DFT results

Calculations on tetragonal ZrPt2Au in #139 with DFT-r2SCAN yield an electric field gradient (EFG) Vzz at gold nuclei of -16.8 ×10²¹ V/m², an EFG asymmetry (Au) of 0.00, a modulus of the gold nuclear quadrupole coupling e²Qq/h of 222 MHz and an Au NQR frequency ν_NQR (highest line) of 111 MHz.
Calculations on Ti on Al's site in Ca3Al2Si3O12 in Ia-3d (in the growth that favours it most) with r²SCAN with HSE06 band edges yield a defect formation energy at the valence band maximum (q = 0) of 0.14 eV.
With r²SCAN+rVV10, we obtain for IrMoTe4 in P1 a formation energy from the elements of -0.26 eV per atom.
With r²SCAN + SOC, we obtain for CrRh4Al3 in Pmmm a MCA constant of 0.13 MJ/m³ and a magnetic anisotropy ΔE of 0.086 meV per magnetic atom.
Calculations on O(N) in orthorhombic CdGaON in #29 (chemical potentials set by the host's decomposition products) with r²SCAN with HSE06 band edges (remark: further charges may be stable; Its formation energy is below zero at every Fermi level, so either the crystal takes up this defect in bulk, or a competing phase that would limit it isn't listed) yield a defect formation energy at the valence band maximum (q = +1) of -1.94 eV and a defect formation energy at the valence band maximum (q = 0) of -0.31 eV.
Calculations on Pb2NdAl3O8 in Pn-3m with DFT-HSE06 (remark: 4f levels left out) yield a calculated band gap in the presence of spin-orbit coupling of 3.54 eV and a calculated Eg^dir (with SOC) of 3.82 eV.
With DFT-r2SCAN, we obtain for tetragonal RuRhPdPt in #99 an electric field gradient (EFG) Vzz at platinum nuclei of 3.30 ×10²¹ V/m² and an EFG asymmetry (Pt) of 0.00.
Calculations on Mg on In's site in ScInO3 in R-3 (in the growth that favours it most) with r²SCAN with HSE06 band edges (remark: further charges may be stable) yield a defect formation energy at mid-gap of 0.48 eV.
With r²SCAN with HSE06 band edges, we obtain for La(Ba) in monoclinic BaTi5O11 in #14 (in the growth regime where the defect forms most readily) (remark: further charges may be stable) a defect formation energy at the valence band maximum (q = +1) of -3.35 eV.
Calculations on tetragonal Li2UNpN4 in #119 with DFT-r2SCAN yield a calculated energy gap of 0.54 eV.
Calculations on KIrH2Cl8 in P-1 with r²SCAN+rVV10 yield a modulus of the iridium nuclear quadrupole coupling e²Qq/h of 486 MHz and an Ir NQR frequency ν_NQR (highest line) of 266 MHz.
With r²SCAN+rVV10 with HSE06 band edges, we obtain for Co(Ba) in orthorhombic Ba2OSe in #31 (Wyckoff position 2a at (0, 0.07, 0), chemical potentials most favourable to the defect) (remark: further charges may be stable) a defect formation energy at mid-gap of 1.36 eV.
Calculations on 193Ir Mössbauer spectroscopy of tetragonal Rb3IrO4 in #139 with DFT-r2SCAN yield a Mössbauer quadrupole splitting of iridium of 4.13 mm/s, an electric field gradient (EFG) Vzz at iridium nuclei of 26.8 ×10²¹ V/m² and an EFG asymmetry (Ir) of 0.00.
Calculations on Cr2FeNi in Cmm2 with DFT-r2SCAN yield a magnetic moment of 0.81 μB per atom.
With HSE06 + SOC, we obtain for free holes in triclinic Sr3Ga4O9 in #2 (remark: The holes are so heavy that they may hop rather than move in bands, which the calculation assumes) a (S²σ/τ)_max at T = 600 K of 3.9 ×10¹⁰ W/(m K² s) and a (S²σ/τ)_max at T = 900 K of 5.1 ×10¹⁰ W/(m K² s).
Calculations on orthorhombic CoNi5Pd12 in #65 with r²SCAN + SOC yield a μ_orb of Co (spins ∥ b) of 0.093 μB.
With r²SCAN + SOC, we obtain for hexagonal FeIr5 in #189 a m_orb(Fe) for M ∥ c of 0.096 μB and a Fe orbital moment for magnetization along the a axis of 0.075 μB.
Calculations on monoclinic CaLaAuTe3 in #12 with r²SCAN+rVV10 yield an electric field gradient (EFG) Vzz at gold nuclei of 9.45 ×10²¹ V/m², an EFG asymmetry (Au) of 0.89, a modulus of the gold nuclear quadrupole coupling e²Qq/h of 125 MHz and an Au NQR frequency ν_NQR (highest line) of 70.2 MHz.
Calculations on Zn(i) in tetragonal Zn4BeS5 in #119 with r²SCAN with HSE06 band edges (remark: further charges may be stable) yield an E_ZPL (hole capture, initial charge 0) of 2.52 eV, a lattice relaxation energy for hole capture by the 0 charge state of 1.02 eV, an average phonon energy for hole capture in charge state 0 of 35 meV, a classical hole capture barrier (q = 0) of 0.55 eV, an Eem (radiative h⁺ capture, initial charge 0) of 1.50 eV and a FWHM at 300 K of the luminescence from hole capture by a centre of charge 0 of 0.58 eV.
Calculations on LaNb4S8 in C2/m with DFT-r2SCAN yield an E above hull of 98 meV per atom, an E_coh per atom of 5.57 eV per atom and a mass density of 4.40 g/cc.
With r²SCAN with HSE06 band edges, we obtain for Gd(Y) in rhombohedral YOF in #166 (remark: further charges may be stable; 4f levels left out) an ε(0/-) − Ev of 6.17 eV and an Ec − ε(0/-) of 0.47 eV.
With r²SCAN+rVV10, we obtain for YPt2(100) grown on Bi2SiO5(100) (remark: this method failed a lab check: work of separation) a work of separation per unit area of 2.38 J m-2.
With r²SCAN+U+rVV10, we obtain for triclinic Fe2(C2O4)(HPO4)2·2H2O in #2 (T/K = 300) a median lifetime of heat-carrying phonons of 8.4 ps.
Calculations on I41md NbAs(001) on Fm-3m LaSe(100) with r²SCAN+rVV10 (remark: the work of separation and contact potential missed their lab checks) yield a work of separation per unit area of 1.35 J m-2, a smallest cross-interface atomic separation of 2.89 Å and a CPD of 2.11 eV.
Calculations on amorphous Sb12In11Te77 with r²SCAN with HSE06's shift yield a calculated optical gap E_opt from Tauc extrapolation of 0.849 eV and a refractive index at a wavelength of 1550 nm of 4.164.
With r²SCAN+rVV10, we obtain for monoclinic NaI2 in #15 a visible light transmittance of a 10 nm film of 80 %.
With DFT-r2SCAN, we obtain for orthorhombic NdPtGe2 in #71 an electric field gradient (EFG) Vzz at platinum nuclei of 8.12 ×10²¹ V/m² and an EFG asymmetry (Pt) of 0.88.
With r²SCAN+rVV10, we obtain for LiHgO in C2/m a modulus of the mercury nuclear quadrupole coupling e²Qq/h of 621 MHz and a Hg NQR frequency ν_NQR (highest line) of 311 MHz.
With DFT-r2SCAN, we obtain for monoclinic Y3IrC4 in #12 an electric field gradient (EFG) Vzz at iridium nuclei of -49.2 ×10²¹ V/m², an EFG asymmetry (Ir) of 0.23, a modulus of the iridium nuclear quadrupole coupling e²Qq/h of 970 MHz and an Ir NQR frequency ν_NQR (highest line) of 489 MHz.
Calculations on Nb(Hf) in tetragonal Hf3SiO8 in #121 (4d (0, 0.5, 0.25), growth limit minimizing the defect's ΔHf) with r²SCAN with HSE06 band edges yield a defect formation energy at the valence band maximum (q = +1) of -3.59 eV, a defect formation energy at the valence band maximum (q = 0) of 0.46 eV, a defect formation energy at the valence band maximum (q = -1) of 5.11 eV, a defect formation energy at the valence band maximum (q = -2) of 11.22 eV and a defect formation energy at the valence band maximum (q = -3) of 17.11 eV.
With r²SCAN with HSE06 band edges, we obtain for interstitial O in HfZr3O8 in P1 (in the growth that favours it most) a defect formation energy at the valence band maximum (q = +2) of 0.92 eV.
With DFT-r2SCAN, we obtain for NbNiRuIr in Pmmm an EFG asymmetry (Ru) of 0.40.